wurtzite AlN (space group P63mc), Ge on N's site, charge 0, spin 1/2, about C1 symmetry, nucleus: Al with 3 N at 1.87 to 1.89 Å and 1 Ge at 2.24 Å, 2.24 Å from the atom with the most spin by DD-PBE0 on HSE06 geometries (remark: the isotropic part lacks core polarization) → a_iso(²⁷Al) -9.32 MHz, ²⁷Al dipolar hyperfine coupling b (A∥ = a_iso + 2b) 1.98 MHz
sapphire (Al2O3), oxygen–oxygen complex (O_i–O_i), charge -1, spin 1/2, about C1 symmetry, nucleus: Al with 7 O at 1.89 to 2.17 Å, 1.91 Å from the atom with the most spin by DD-PBE0 on HSE06 geometries (remark: this charge is never the stable one; the isotropic part lacks core polarization) → a_iso(²⁷Al) -44.6 MHz, ²⁷Al dipolar hyperfine coupling b (A∥ = a_iso + 2b) 0.96 MHz
alpha-quartz SiO2, carbon–aluminum complex (C_Si–Al_Si), charge +1, spin 1, about C1 symmetry, nucleus: Al with 4 O at 1.68 to 1.81 Å, part of the defect, 3.56 Å from the atom with the most spin by PBEsol on HSE06 geometries (remark: the isotropic part lacks core polarization) → a_iso(²⁷Al) -10.9 MHz, ²⁷Al dipolar hyperfine coupling b (A∥ = a_iso + 2b) -0.23 MHz
Si-I, boron–aluminum complex (B_Si–Al_Si), charge -1, spin 1/2, about C3v symmetry, nucleus: Al with 1 B at 2.28 Å and 3 Si at 2.46 Å, part of the defect, 2.28 Å from the atom with the most spin by HSE (remark: probably depends on the cell's size; the isotropic part lacks core polarization) → a_iso(²⁷Al) 20.4 MHz, ²⁷Al dipolar hyperfine coupling b (A∥ = a_iso + 2b) 17.7 MHz